Q: What does r2SCAN meta-GGA give for W_Mo in ZrMo2O8 in C2/m (1/8 substitution) (remark: doubtful: it includes the strain energy of another functional's geometry)?
A: The substitutional energy is -0.52 eV.

Q: What does DFT (PBEsol) give for Pt_Pd in V6PdSb in Pm-3 (1/4 substitution)?
A: The substitutional energy is -1.26 eV.

Task: estimate the HSE06 hybrid DFT result for Ag_S in orthorhombic InS in Pnnm (1/16 substitution) (remark: doubtful: it includes the strain energy of another functional's geometry).
Answer: substitutional energy 3.90 eV

Q: What does HSE06 hybrid DFT give for Co substituting for Si (site 3 of 4) in GeSi3 in P-4m2 (1 in 24) (remark: doubtful: it includes the strain energy of another functional's geometry)?
A: The substitutional energy is 1.98 eV.

Q: What does BEEF-vdW give for Pb_In in InGa5P3As3 in P3m1 (1/4 substitution) (remark: doubtful: it includes the strain energy of another functional's geometry)?
A: The substitutional energy is 1.29 eV.

Q: What does rev-vdW-DF2 give for Cd_Sn in Ca3Ir4Sn4 in I-42m (1/12 substitution) (remark: doubtful: it includes the strain energy of another functional's geometry)?
A: The substitutional energy is 0.98 eV.

Task: estimate the HSE06 hybrid DFT result for Ge_Al (next to 6 Al, 2 Cu, 1 Mo and 3 W) in W3MoCu2Al10 in P4/mmm (1/20 substitution).
Answer: substitutional energy 0.77 eV

Q: What does r2SCAN meta-GGA give for Se substituting for P in Cu2PS4 in I-42m (1 in 8)?
A: The substitutional energy is 2.66 eV.

Q: What does HSE06+D3(BJ) give for Br_Se in Zr3S4Se2 in P-3m1 (1/14 substitution) (remark: doubtful: it includes the strain energy of another functional's geometry)?
A: The substitutional energy is -0.25 eV.

Q: What does DFT (PBEsol) give for Sb_S in Ba2SH2 in P-3m1 (1/6 substitution)?
A: The substitutional energy is 3.76 eV.

Q: What does DFT-LDA give for Zr substituting for Y (next to 1 Bi, 2 P and 3 Te) in Y6BiP2Te3 in P-1 (1 in 18) (remark: doubtful: it includes the strain energy of another functional's geometry)?
A: The substitutional energy is 1.28 eV.

Q: What does PET-OMat-S (machine-learned potential) give for Ge substituting for Sn in antiperovskite Sr3SnO in Pm-3m (1 in 7)?
A: The substitutional energy is 0.58 eV.

Q: What does DFT (PBEsol) give for Co_Pt in VPt2Pd6 in Fmmm (1/6 substitution)?
A: The substitutional energy is 0.50 eV.

Task: estimate the vdW-DF-C09 result for Ir_Ti in karrooite (MgTi2O5) in Cmcm (1/12 substitution) (remark: doubtful: it includes the strain energy of another functional's geometry).
Answer: substitutional energy 8.84 eV

Q: What does r²SCAN+rVV10 give for Fe_Se (site 2 of 2) in beta-SeO2 in Pmc21 (1/8 substitution)?
A: The substitutional energy is -0.41 eV.

Q: What does DFT (PBEsol) give for Al_W in WP2 in Cmc21 (1/12 substitution)?
A: The substitutional energy is 2.09 eV.

Q: What does r2SCAN meta-GGA give for Al_Mg (8-fold site) in Mg4Sc5Au in P4/mmm (1/16 substitution)?
A: The substitutional energy is -1.05 eV.

Q: What does r2SCAN meta-GGA give for Ge_Si in CaLaGaSi in Amm2 (1/7 substitution)?
A: The substitutional energy is -0.33 eV.

Q: What does HSE06 hybrid DFT give for As substituting for Si (8-fold site) in ScRh3Si7 in R-3c (1 in 28) (remark: doubtful: it includes the strain energy of another functional's geometry)?
A: The substitutional energy is 1.15 eV.

Q: What does HSE06 hybrid DFT give for Ag_Cu in Ti2Ta2Ru3Cu in R3m (1/4 substitution)?
A: The substitutional energy is 1.14 eV.

Task: estimate the r2SCAN meta-GGA result for Y substituting for Sc in K3ScCl6 in R-3 (1 in 4).
Answer: substitutional energy -0.73 eV

Task: estimate the DFT (PBEsol) result for Y substituting for Zr (12-fold site) in Zr5Te4 in I4/m (1 in 15).
Answer: substitutional energy 0.51 eV

Task: estimate the HSE06 hybrid DFT result for Al_Zn (site 5 of 6) in Cd2Zn6S5Te3 in P3m1 (1/18 substitution) (remark: doubtful: it includes the strain energy of another functional's geometry).
Answer: substitutional energy 1.10 eV

Q: What does optB88-vdW give for Ti substituting for Ta in Ta2WMo2Si3 in C2/c (1 in 8) (remark: doubtful: it includes the strain energy of another functional's geometry)?
A: The substitutional energy is -0.54 eV.

Task: estimate the SevenNet-0 (machine-learned potential) result for Cu_Mg (site 3 of 3) in Mg2Pt3Al in Cmmm (1/12 substitution).
Answer: substitutional energy 1.50 eV

Task: estimate the PET-OMat-S (machine-learned potential) result for Ag_Pd (site 3 of 3) in FePd3 in C2/m (1/24 substitution).
Answer: substitutional energy 0.40 eV

Task: estimate the HSE06 hybrid DFT result for Bi substituting for Al in Al in I4/mmm (1 in 36).
Answer: substitutional energy 1.61 eV

Task: estimate the DFT (PBEsol) result for Au substituting for Ni in Mg2NiO4 in Imma (1 in 8).
Answer: substitutional energy 2.15 eV

Task: estimate the mBEEF result for a vanadium dopant on a Se site in Li4SeO5 in C2/c (1/4 substitution) (remark: doubtful: it includes the strain energy of another functional's geometry).
Answer: substitutional energy -4.40 eV

Q: What does r2SCAN meta-GGA give for Pb_Na (site 1 of 2) in Na2AcYSe4 in P2/m (1/8 substitution)?
A: The substitutional energy is 2.69 eV.

Task: estimate the PET-OMat-S+D3(BJ) (machine-learned potential) result for Si substituting for In (site 3 of 3) in In3GaSe4 in P-1 (1 in 12).
Answer: substitutional energy 1.06 eV

Task: estimate the r²SCAN+rVV10 result for Fe_Sn (site 1 of 2) in SnS2 in R-3m (1/12 substitution) (remark: doubtful: the run may have ended in a false, metastable or unconverged electronic or spin state).
Answer: substitutional energy 1.29 eV